First-principles data

Q: What does LDA give for CaLaPd2As2 in P-3m1, no. 164 (remark: doubtful: it includes the strain energy of another functional's geometry)?
A: The energy of formation is -1.12 eV/atom.

Task: estimate the RPA@r2SCAN result for TiNiGe in P-6m2, no. 187.
Answer: energy of formation -0.58 eV/atom